{"compound": "YNi2SbO6", "space_group": "R3", "method": "r2SCAN+U", "rms displacement of O along c at 298 K [Å]": 0.077, "rms thermal displacement of O atoms normal to the c axis at 298 K [Å]": 0.073}